Computed values

| crystal | system | theory | remark | isotropic ¹⁴N hyperfine coupling a [MHz] | axial ¹⁴N hyperfine coupling b (A∥ = a + 2b) [MHz] | quadrupole coupling eQVzz/h of ¹⁴N [MHz] | net spin on the atom (in its Voronoi cell) [electrons] |
|---|---|---|---|---|---|---|---|
| wurtzite aluminum nitride | substitutional zinc on the aluminum site neighboring a missing aluminum atom, charge 0, spin 1, about Cs symmetry, nucleus: N with 2 Al at 1.85 Å and 1 Zn at 1.98 Å, 3.51 Å from the atom with the most spin | DD-PBE0 on HSE06 geometries | the ground state is unsure; may be spin-contaminated | -10.2 | -17.6 | 6.11 | -0.783 |